compound & space group & method & result \\
\hline
alpha-Bi$_{2}$O$_{2}$(SeO$_{3}$) & - & r²SCAN & electronic permittivity by r2SCAN 4.78 \\
AgScTe$_{2}$ & C2/m & HSE06 & magnetic moment 0.00 μB/atom \\